We ran r2SCAN on Sc3Ga5TaO14 (P321) and found that its ΔEf is -2.60 eV per atom.
We ran r2SCAN+rVV10 on Cs1 Te4 (Pbcm, no. 57) and found that its ΔEf is -0.45 eV per atom.
When Li2 O4 Rb2 Si1 (P-1, no. 2) is calculated with r2SCAN, the ΔEf is -2.39 eV per atom.
When Bi5ScO9 (Cm) is calculated with r2SCAN+rVV10, the ΔEf is -1.63 eV per atom.